First-principles data

BiFe$_{2}$InO$_{6}$ [R3] by r2SCAN+U and HSE06 -> largest longitudinal piezoelectric stress constant 2.00 C/m2, effective d$_{33}$ along the optimum direction 9.4 pC/N, maximum piezoelectric strain constant in shear 10.4 pC/N, hydrostatic d coefficient magnitude 10.5 pC/N, maximum longitudinal g coefficient 43.0 mV m/N, maximum k_t² 9.0 %
K$_{3}$VO$_{2}$(SO$_{4}$)$_{2}$ [P2$_{1}$] by DFT-r2SCAN -> largest longitudinal piezoelectric stress constant 0.19 C/m2, effective d$_{33}$ along the optimum direction 6.0 pC/N, maximum piezoelectric strain constant in shear 14.3 pC/N, hydrostatic d coefficient magnitude 3.9 pC/N, maximum longitudinal g coefficient 114 mV m/N, maximum k_t² 1.9 %
CaMg$_{2}$WN$_{4}$ [Pmn2$_{1}$] by DFT-r2SCAN -> largest longitudinal piezoelectric stress constant 1.18 C/m2, effective d$_{33}$ along the optimum direction 15.0 pC/N, maximum piezoelectric strain constant in shear 18.3 pC/N, hydrostatic d coefficient magnitude 3.7 pC/N, maximum longitudinal g coefficient 128 mV m/N, maximum k_t² 9.2 %
ZnRuSbO$_{6}$ [P4$_{2}$nm] by r2SCAN and HSE06 -> largest longitudinal piezoelectric stress constant 0.31 C/m2, effective d$_{33}$ along the optimum direction 0.9 pC/N, maximum piezoelectric strain constant in shear 0.9 pC/N, hydrostatic d coefficient magnitude 0.4 pC/N, maximum longitudinal g coefficient 5.3 mV m/N, maximum k_t² 0.1 %